LC-ωPBE-D3(BJ)/SMD//B3LYP-D4 run on the aqueous cleavage of the Si-C bond of SiF3-CH3 (a cluster model of a low-k organosilicate) by HF2⁻, 1 further explicit water, etchant at 1 mol/L, associative path (remark: this method missed its lab check; the change with temperature is unreliable; B3LYP-D4 and ωB97M-V disagree, so the saddle may be misplaced; with so few waters the separated reactants lie too high, so the etchant seems too reactive) finished: log10 of the Eyring rate per bond in s⁻¹ (80 °C, 1 mol/L of etchant) = -8.2
LC-ωPBE-D3(BJ)/SMD//B3LYP-D4 run on In–P bond oxidation in InCl2(H2O)-PH2 (InP cluster model) by aqueous H2O2, 3 additional explicit water molecules, 1 M etchant, stepwise oxidation (remark: this method missed its lab check; the change with temperature is unreliable; the metal has fewer neighbors than in many solids, so may react far more easily than its film; the metal may hold too few waters; ωB97M-V's barriers on metals are below measured ones) finished: log10 of the Eyring rate per bond in s⁻¹ (80 °C, 1 mol/L of etchant) = -7.5
PBE0-D3(BJ)/SMD//B3LYP-D4 run on Si–N bond scission in Si(NH2)3-NHBH2, a molecular model of SiBN, via acidic hydrolysis with H3O⁺ in water, 3 additional explicit water molecules, 1 M etchant, associative mechanism (remark: this method missed its lab check; the change with temperature is unreliable; probably overstates the barrier, as another protonated group would leave first; ωB97M-V's Si-N barriers are far below those from measured etch rates) finished: log10 of the Eyring rate per bond in s⁻¹ (80 °C, 1 mol/L of etchant) = -4.1, log10 of the Eyring rate per bond in s⁻¹ (160 °C, 1 mol/L of etchant) = -1.0
ωB97M-V/C-PCM//B3LYP-D4 run on the aqueous cleavage of the Si-As bond of SiH2(OH)-AsH2 (a cluster model of arsenic-doped silicon) by HF2⁻, 3 further explicit waters, etchant at 1 mol/L, associative path (remark: this method missed its lab check; the change with temperature is unreliable) finished: log10 of the Eyring rate per bond in s⁻¹ (80 °C, 1 mol/L of etchant) = 4.4
r2SCAN-D4/SMD//B3LYP-D4 run on aqueous cleavage of the Si-H bond of SiH-H on an edge of a ten-atom cage cut from silicon and capped with H, as on a (100) face (a cluster model of silicon) by OH⁻, 3 additional explicit water molecules, 1 M etchant, associative mechanism (remark: this method missed its lab check; the change with temperature is unreliable) finished: log10 of the Eyring rate per bond in s⁻¹ (80 °C, 1 mol/L of etchant) = 1.8
ωB97M-V/C-PCM//B3LYP-D4 run on NH4⁺-assisted Si–O cleavage by aqueous HF2⁻ in the Si(OSiH3)2(OH)-OSiH3 model of SiO2, explicit solvation by 3 extra waters, 1 molar etchant in preassociated form, associative channel (remark: this method missed its lab check; the change with temperature is unreliable) finished: log10 of the Eyring rate per bond in s⁻¹ (80 °C, 1 mol/L of preassociated etchant) = 2.3
ωB97M-V/C-PCM//B3LYP-D4 run on aqueous cleavage of the Si-C bond of Si(OH)3-CH2NH2 (a cluster model of a low-k film, as made or after a plasma) by OH⁻, 3 additional explicit water molecules, 1 M etchant, associative mechanism (remark: this method missed its lab check; the change with temperature is unreliable) finished: log10 of the Eyring rate per bond in s⁻¹ (80 °C, 1 mol/L of etchant) = -2.4
LC-ωPBE-D3(BJ)/SMD//B3LYP-D4 run on aqueous-phase Si–N bond cleavage by H2O, aided by ethylenediamine, in the SiN_x model cluster Si(NH2)2(OH)-NHSiH3, 3 additional explicit water molecules, 1 M etchant, associative mechanism (remark: this method missed its lab check; the change with temperature is unreliable; ωB97M-V's Si-N barriers are far below those from measured etch rates) finished: log10 of the Eyring rate per bond in s⁻¹ (80 °C, 1 mol/L of etchant) = 2.2
ωB97M-V/C-PCM//B3LYP-D4 run on the aqueous cleavage of the Sn-O bond of Sn(OH)3-OZn(OH)(H2O)2 (a cluster model of an oxide of In, Ga, Zn or Sn, such as IGZO or ITO) by HF with H3O⁺, 3 further explicit waters, etchant at 1 mol/L, its parts already together, a path on which the metal first binds the new group (remark: this method missed its lab check; the change with temperature is unreliable; the metal has fewer neighbors than in many solids, so may react far more easily than its film; the metal may hold too few waters; ωB97M-V's barriers on metals are below measured ones; forms with a further bridge, which can be much lower, were left out) finished: log10 of the Eyring rate per bond in s⁻¹ (80 °C, 1 mol/L of preassociated etchant) = 5.8
PBE0-D3(BJ)/SMD//B3LYP-D4 run on the aqueous cleavage of the Zn-O bond of Zn(OH)(H2O)2-OIn(OH)2(H2O) (a cluster model of an oxide of In, Ga, Zn or Sn, such as IGZO or ITO) by HF with H3O⁺, 3 further explicit waters, etchant at 1 mol/L, its parts already together, a path on which the metal first binds the new group (remark: this method missed its lab check; the change with temperature is unreliable; the metal has fewer neighbors than in many solids, so may react far more easily than its film; the metal may hold too few waters; ωB97M-V's barriers on metals are below measured ones; forms with a further bridge, which can be much lower, were left out) finished: log10 of the Eyring rate per bond in s⁻¹ (80 °C, 1 mol/L of preassociated etchant) = 7.5
PBE0-D3(BJ)/SMD//B3LYP-D4 run on Si-O bond breaking by HF(aq) in SiO2 modeled as a Si(OSiH3)(OH)2-OSiH3 cluster, 1 further explicit water, etchant at 1 mol/L, associative path (remark: this method missed its lab check; the change with temperature is unreliable) finished: log10 of the Eyring rate per bond in s⁻¹ (80 °C, 1 mol/L of etchant) = -0.8
r2SCAN-D4/SMD//B3LYP-D4 run on aqueous-phase scission of the aluminum–nitrogen bond in Al(OH)2(H2O)-NHAl(OH)2(H2O) (a molecular model for AlN) by the H2PO4⁻ ion, pathway with the entering group first bound to the metal, at 1 M etchant with 3 more explicit waters (remark: this method missed its lab check; the change with temperature is unreliable; the metal has fewer neighbors than in many solids, so may react far more easily than its film; the metal may hold too few waters; ωB97M-V's barriers on metals are below measured ones; forms with a further bridge, which can be much lower, were left out) finished: log10 of the Eyring rate per bond in s⁻¹ (80 °C, 1 mol/L of etchant) = 6.6, log10 of the Eyring rate per bond in s⁻¹ (160 °C, 1 mol/L of etchant) = 7.8
LC-ωPBE-D3(BJ)/SMD//B3LYP-D4 run on aqueous oxidation of the Si-Si bond of SiH2-Si on an edge of a ten-atom cage cut from silicon and capped with H, as on a (100) face (a cluster model of silicon) by peracetic acid, microsolvated by 3 additional waters, 1 mol/L etchant, concerted oxidation (remark: this method missed its lab check; the change with temperature is unreliable) finished: log10 of the Eyring rate per bond in s⁻¹ (80 °C, 1 mol/L of etchant) = -9.6
ωB97M-V/C-PCM//B3LYP-D4 run on the aqueous cleavage of the In-O bond of In(OH)2(H2O)-OSn(OH)3 (a cluster model of an oxide of In, Ga, Zn or Sn, such as IGZO or ITO) by oxalic acid, 3 further explicit waters, etchant at 1 mol/L, a path on which the metal first binds the new group (remark: this method missed its lab check; the change with temperature is unreliable; the metal has fewer neighbors than in many solids, so may react far more easily than its film; the metal may hold too few waters; ωB97M-V's barriers on metals are below measured ones; forms with a further bridge, which can be much lower, were left out) finished: log10 of the Eyring rate per bond in s⁻¹ (80 °C, 1 mol/L of etchant) = 2.9
LC-ωPBE-D3(BJ)/SMD//B3LYP-D4 run on H3O⁺-assisted cleavage of the Ge–Si bond by HF in water for the Ge(SiH3)(OH)2-SiH3 cluster model of SiGe, explicit solvation by 3 extra waters, 1 molar etchant in preassociated form, associative channel (remark: this method missed its lab check; the change with temperature is unreliable; ωB97M-V's barriers for Ge and SiGe are far above those from measured etch rates) finished: log10 of the Eyring rate per bond in s⁻¹ (80 °C, 1 mol/L of preassociated etchant) = -14.6
LC-ωPBE-D3(BJ)/SMD//B3LYP-D4 run on the aqueous cleavage of the Ga-P bond of Ga(OH)2(H2O)-PH2 (a cluster model of GaP) by water, no further explicit waters, etchant at 1 mol/L, hydrolysis (remark: this method missed its lab check; the change with temperature is unreliable; the metal has fewer neighbors than in many solids, so may react far more easily than its film; the metal may hold too few waters; ωB97M-V's barriers on metals are below measured ones) finished: log10 of the Eyring rate per bond in s⁻¹ (80 °C, in pure water) = 1.1, log10 of the Eyring rate per bond in s⁻¹ (160 °C, in pure water) = 2.3
PBE0-D3(BJ)/SMD//B3LYP-D4 run on aqueous cleavage of the Si-O bond of Si(OH)2-O in the ring Si(OH)2O(SiH2O)2 (a cluster model of strained SiO2) by water (helped by H3PO4), 3 additional explicit water molecules, 1 M etchant, associative mechanism (remark: this method missed its lab check; the change with temperature is unreliable) finished: log10 of the Eyring rate per bond in s⁻¹ (80 °C, 1 mol/L of etchant) = 0.1, log10 of the Eyring rate per bond in s⁻¹ (160 °C, 1 mol/L of etchant) = 0.2
LC-ωPBE-D3(BJ)/SMD//B3LYP-D4 run on solution-phase oxidation by HO2⁻ of the Ge–Si linkage in Ge(SiH3)(OH)2–SiH3 (a cluster mimicking SiGe, with water as solvent), 4 additional explicit water molecules, 1 M etchant, stepwise oxidation (remark: this method missed its lab check; the change with temperature is unreliable; ωB97M-V's barriers for Ge and SiGe are far above those from measured etch rates) finished: log10 of the Eyring rate per bond in s⁻¹ (80 °C, 1 mol/L of etchant) = 4.5
ωB97M-V/C-PCM//B3LYP-D4 run on reaction in which HF2⁻, accompanied by NH4⁺, splits the Si–N bond of the silicon nitride model fragment Si(NH2)2F-NHSiH3 in an aqueous medium, explicit solvation by 3 extra waters, 1 molar etchant in preassociated form, associative channel (remark: this method missed its lab check; the change with temperature is unreliable; probably overstates the barrier, as another protonated group would leave first; another path, with a much lower barrier, may be taken instead; ωB97M-V's Si-N barriers are far below those from measured etch rates) finished: log10 of the Eyring rate per bond in s⁻¹ (80 °C, 1 mol/L of preassociated etchant) = 3.6
PBE0-D3(BJ)/SMD//B3LYP-D4 run on the aqueous oxidation of the Si-Si bond of SiH(GeH3)(SiH3)-SiH3 (a cluster model of SiGe) by H2O2, 3 further explicit waters, etchant at 1 mol/L, multistep oxidation (remark: this method missed its lab check; the change with temperature is unreliable) finished: log10 of the Eyring rate per bond in s⁻¹ (80 °C, 1 mol/L of etchant) = -6.6
PBE0-D3(BJ)/SMD//B3LYP-D4 run on the aqueous oxidation of the Ge-H bond of GeH(GeH3)2-H (a cluster model of germanium) by HO2⁻, 6 further explicit waters, etchant at 1 mol/L, one-step oxidation (remark: this method missed its lab check; the change with temperature is unreliable; ωB97M-V's barriers for Ge and SiGe are far above those from measured etch rates) finished: log10 of the Eyring rate per bond in s⁻¹ (80 °C, 1 mol/L of etchant) = -4.4
PBE0-D3(BJ)/SMD//B3LYP-D4 run on H3O⁺-assisted cleavage of the Si–O bond by HF in water for the SiF3-OSi(OSiH3)3 cluster model of SiO2, explicit solvation by 3 extra waters, 1 molar etchant in preassociated form, associative channel (remark: this method missed its lab check; the change with temperature is unreliable) finished: log10 of the Eyring rate per bond in s⁻¹ (80 °C, 1 mol/L of preassociated etchant) = 2.3
ωB97M-V/C-PCM//B3LYP-D4 run on Si(NH2)2(OH)-N(SiH3)2 + H3O⁺ acid hydrolysis reaction in water (Si–N cleavage, silicon nitride cluster model), 3 additional explicit water molecules, 1 M etchant, associative mechanism (remark: this method missed its lab check; the change with temperature is unreliable; probably overstates the barrier, as another protonated group would leave first; ωB97M-V's Si-N barriers are far below those from measured etch rates) finished: log10 of the Eyring rate per bond in s⁻¹ (80 °C, 1 mol/L of etchant) = 0.3, log10 of the Eyring rate per bond in s⁻¹ (160 °C, 1 mol/L of etchant) = 2.2
LC-ωPBE-D3(BJ)/SMD//B3LYP-D4 run on aqueous cleavage of the As-O bond of As(OH)2-OAs(OH)2 (a cluster model of the native oxide of a III-V compound of As) by water, associative pathway in pure water, 3 extra explicit H2O (remark: this method missed its lab check; the change with temperature is unreliable) finished: log10 of the Eyring rate per bond in s⁻¹ (80 °C, in pure water) = -1.1, log10 of the Eyring rate per bond in s⁻¹ (160 °C, in pure water) = 0.2